Formula; Space group; Theory; Remark; ΔEf [eV atom⁻¹]
Pb5C2Ge2Sn; No. 160; DFT-LDA; doubtful: it includes the strain energy of another functional's geometry; 0.87
Zn3AsClI2; No. 6; GGA-PBEsol; -; -0.59
AgZn2AlSO3; No. 8; r²SCAN; -; -1.57
MgCd2SnO4; No. 160; r²SCAN; -; -1.43
Nb4InAlC2; P-6m2; HSE; doubtful: it includes the strain energy of another functional's geometry; -0.62
Sn5Ge4Pb3; No. 8; r²SCAN; -; 0.16
BaAl4GeSi2; No. 123; r²SCAN; -; -0.12
Al2Ga2NAs3; Cm; r²SCAN-L; doubtful: it includes the strain energy of another functional's geometry; -0.43